Simulation summary

Compound  Space group  System  Method  Remark  Average electron effective mass [m₀]  measured
ordered Hf0.25Zr0.75O2  P-4m2  -  DFT (LDA)  -  0.78  -
ordered Mg0.2Zn0.8S  R3m  under biaxial strain of +3% in the (0001) plane  DFT (PBE)  -  0.18  -
antimony selenide  -  2D slab  DFT (LDA)  -  0.13  -
Nb2LiNaO6  R3  under biaxial strain of -0.75% in the (11-20) plane  DFT (PBEsol)  -  1.22  -
TiHfSrPbO6  F-43m  -  PBEsol+U  -  0.67  -
Li12Mn4SO11  Amm2  -  DFT (r2SCAN)  not the ground state; doubtful  1.32  -
ScHS2  Cmc21  -  PBE+D3(BJ)  -  0.68  -
Sc3Ga3In2N8  Pm  -  DFT (r2SCAN)  -  0.23  -
lanthanum scandate  C2/m  pressure: 12 GPa  WC  -  1.36  -
Ag2MgSiS4  Pmn21  -  DFT (PBE)  -  0.23  -
Sc3SbSe3Te3  Pm  -  DFT (LDA)  -  0.78  -
YGa2N3  P-3m1  -  DFT (PBEsol)  -  0.30  -
CdI2-type magnesium iodide  P-3m1  -  DFT (LDA)  -  0.42  -
Pb4P2S5Te2  R-3m  -  r2SCAN+rVV10  doubtful: the gap is so narrow that the bands may be inverted  0.21  -
PZT 50/50  Pmm2  under biaxial strain of -0.5% in the (001) plane  DFT (r2SCAN)  doubtful  1.16  -
SnGeSi10  Cm  -3% biaxial strain in the (100) plane  GLLB-SC  doubtful  0.33  -
GeSi2  P3m1  uniaxial strain ∥ [0001]: -1%  DFT (LDA)  -  0.26  -
In4Se3S  -  sheet, +1.6% biaxial strain in its plane  DFT (PBEsol)  -  0.18  -
ordered Zr0.5Ti0.5O2  P2/c  -  DFT (PBE)  -  0.74  -
AlGa2ScO6  Cm  -  DFT (PBEsol)  -  0.36  -
Mg2Cd4S3Se3  P3m1  at 2 GPa  DFT (PBEsol)  -  0.14  -
Al2CS  P3m1  under biaxial strain of -2.4% in the (11-20) plane  SCAN  -  0.38  -
In4ZnMgO8  F-43m  ε_biax = -3% in the (001) plane, all other strains zero  DFT (PBE)  -  0.22  -
TaAlPb2O6  Fm-3m  -  DFT (PBEsol)  -  0.26  -
ZrHf3S4Se4  P3m1  under biaxial strain of +1.6% in the (0001) plane  DFT (PBE)  -  0.59  -
TiCSi2O8  C2  -  DFT (PBE)  doubtful  4.99  -
Sr2TiSnO6  Fm-3m  -  DFT (PBEsol)  doubtful  2.89  -
ordered Ge0.5Si0.5C  P-4m2  under biaxial strain of -0.75% in the (001) plane  DFT (LDA)  -  0.31  -
Al2NP  P-6m2  -  DFT (LDA)  -  0.13  -
tetragonal barium titanate  P4mm  uniaxial strain ∥ [001]: +0.5%  DFT (PBE)  doubtful  0.66  BaTiO3 (P4mm): electron mass 6.5 m_e (n-type)
WSeTe  Cm  under biaxial strain of -0.8% in the (001) plane  rVV10  -  0.53  -
cubic cesium hexafluoroaluminate  Fm-3m  uniaxial strain ∥ [111]: +1%  DFT (PBEsol)  -  0.43  -